DFT results

1T-HfS2 (P-3m1), Ga on Hf's site | DD-RSH-CAM | distance from the Ga atom to its nearest neighbour, S (charge +1): 2.27 Å | displacement of the Ga atom from the lattice site (charge +1): 0.88 Å | distance from the Ga atom to its nearest neighbour, S (charge -1): 2.48 Å | displacement of the Ga atom from the lattice site (charge -1): 0.01 Å